Crystal  Case  Method  Remark  Result
F-Si(100) surface (2×1, 1 F on each dimer atom)  etch step (*O)(*Si)(*SiF)SiF + F2(g) → (*O)(*Si)SiF2 + *SiF2 (F2 breaking the Si-Si dimer bond; O inserted in one of its back bonds), 1.18 nm² cell  r2SCAN+rVV10  its k-points omit Γ, so the gap may be too wide  E_HOMO (slab, before reaction, vs. vacuum) -6.86 eV; E_LUMO − E_vac of the slab before reaction -5.21 eV; E_HOMO of the reacted slab (E_vac = 0, any gas product removed) -6.85 eV; slab LUMO energy vs. vacuum after reaction, with any gas-phase product removed -5.22 eV
SiH3SiH2SiH2/IrSi(011) (b < a < c setting, Si-terminated) with 7.6 Si/nm² preadsorbed  1.57 nm² cell  optB88-vdW//rev-vdW-DF2  the same calculation in rev-vdW-DF2 missed its lab check on clean surfaces  formation energy w.r.t. SiH4(g) + H2(g) -0.97 eV
metal-ferroelectric-metal stack of (111)-oriented Pca2_1 Hf0.5Zr0.5O2 and Rh(111) electrodes at zero bias  6 cation planes thick, ordered alloy, fcc Rh strained to fit the film, abrupt single-domain model, polarization counted from cubic fluorite, with 1 O removed for each outermost cation at its top interface, polarized away from the top interface  RPBE on r2SCAN+rVV10 geometries  not checked against measurements; includes any change in the interface's reconstruction  uncorrected reaction energy for oxygen loss from the stoichiometric interface, referred to O2 at 0 K 2.94 eV per O removed
the aqueous cleavage of the Sn-O bond of Sn(OH)3-OSn(OH)3 (a cluster model of SnO2) by HF  1 further explicit water, etchant at 1 mol/L, a path on which the metal first binds the new group  ωB97M-V/SMD//B3LYP-D4  this method missed its lab check; includes the metal's uptake of water; the metal may hold too few waters; forms with a further bridge, which can be much lower, were left out  relative free energy of the product complex (PC) at 25 °C, with the sum of the isolated reactants set to zero -33.7 kJ/mol